Computed values

Crystal, Symmetry, Case, Theory, Remark, Result
4H-SiC, P63mc, "C on Si's site next to C on Si's site, 4H polytype, charge +1, spin 1/2, on the quasi-cubic site of Si and the quasi-cubic site of Si, about C1 symmetry", PBEsol on HSE06 geometries, -, net spin on all the C atoms 0.91 electrons; net spin on all the Si atoms 0.09 electrons
amorphous InGaO_x (In/Ga = 3/1), -, "In atom (bonded to 6 O at 2.01 to 2.37 Å), defect-free, quenched sample 6", DFT (r2SCAN), "such values missed their lab check, which had only other elements; a learned potential made the glass", quadrupole coupling C_Q of ¹¹⁵In -248 MHz; field-gradient asymmetry η 0.44
alpha-Ga2O3, R-3c, "interstitial Al, charge +3, no free-carrier scattering, averaged over directions", PBEsol (partly with r²SCAN force constants) + T-matrix and Boltzmann transport, the same calculation in r2SCAN missed its lab check on dopants that give free carriers; the defect's scattering is probably a little low, lattice thermal conductivity at 300 K (1e17 defects/cm³) 15.2 W/(m K); lattice thermal conductivity at 300 K (1e18 defects/cm³) 15.2 W/(m K); lattice thermal conductivity at 300 K (1e19 defects/cm³) 14.6 W/(m K); lattice thermal conductivity at 300 K (1e20 defects/cm³) 11.3 W/(m K); lattice thermal conductivity at 300 K (1e21 defects/cm³) 5.94 W/(m K)
cluster of 3 iron atoms on hydroxylated monoclinic HfO2(-111) with 2.3 terminal OH per nm² and 2.3 bridging OH per nm², -, "lowest form found, unreacted with the surface", r²SCAN+rVV10, this method missed its lab check; rests on an intact structure that is metastable against reacting with the surface, binding energy per atom against isolated adatoms (positive if bound) 0.64 eV; energy per atom relative to the bulk metal 2.16 eV; binding energy per atom against free atoms (positive if bound) 2.73 eV
Ge(001)-2x1:Cl, -, "reaction AsH3(g) + Cl* → AsH2* + HCl(g) (exchange with a surface group; the two bonds swap partners) at a surface Sn atom next to Ge, 2.56 nm² cell", rev-vdW-DF2//r²SCAN+rVV10, not checked against measurements, "adsorption energy before reaction (negative if bound) -0.16 eV; reaction energy (from the separated reactants to the separated products) -0.12 eV; reaction energy (from the separated reactants to the adsorbed products, before desorption) -0.16 eV; desorption energy of the gaseous product 0.04 eV"
ordered Hf0.5Zr0.5O2, "Pc, no. 7", "vacant oxygen site complexed with a vacant oxygen site, on the O site with 2 Hf + 2 Zr neighbours at a mean 2.19 Å and the O site with 2 Hf + 2 Zr neighbours at a mean 2.19 Å, net spin 0 μB at charge 0 and 1 μB at charge -1, in a metastable form at charge 0", DD-r²SCAN, "one charge is never the lowest (negative U); such barriers missed their lab check, and real ones can be far lower", Marcus capture barrier (electron capture at charge 0) 0.03 eV
clean Rh(111), -, "surface Rh atom (bonded to 9 Rh, and to C and Co of the adsorbate; 0.2 Å above the adsorbate-free surface's top heavy atom; one of 2 alike) beside intact adsorbed CoCp2, coverage 1.01 per nm²", RPBE ΔSCF on r²SCAN+rVV10 geometries, "its lab check passed, but had no case like this; partly dissociated, with a bond stretched by over 18%; includes a rearrangement of the slab", "core-level Rh 3d5/2 binding energy (from the Fermi level, calibrated to one measured line) 307.03 eV; core-level Rh 3d5/2 binding-energy shift (relative to the substrate's own line) -0.19 eV"
amorphous SiO2 with 4.1 F atoms/nm², -, "O atom (bonded to O and Si of the surface) of adsorbed atomic O, coverage 0.69 per nm²", HSE06 ΔSCF on r²SCAN+rVV10 geometries, "its lab check passed, but had no case like this; one small patch, and a learned potential made the glass; the surface is metastable, as it has a lower form; a bond of the surface opens; less sure, as electrons probably drifted into a level that the hole pulls down", "core-level O 1s binding energy (from the vacuum level of the adsorbate-free surface, calibrated to one measured line) 539.85 eV; core-level O 1s binding-energy shift (relative to the substrate's own line) 1.04 eV"